First-principles data

With rev-vdW-DF2//r²SCAN+rVV10, we obtain for the reaction Hf* + 4 F* + 3 HBr(g) → Hf vacancy + HfFBr3(g) + 3 HF(g) at a top Hf atom (originally bonded to 6 F; already out on the surface, 6.3 Å from its lattice site) on fluorinated monoclinic HfO2(-111), with 18.3 F per nm² (in a rebuilt form of the surface, 1.31 nm² cell) (remark: r2SCAN+rVV10 missed its lab check on which materials etch; the surface has many rebuilt forms, and lower ones may exist; the surface is metastable, as it has a lower form) an energy of the overall reaction per atom removed of 2.68 eV.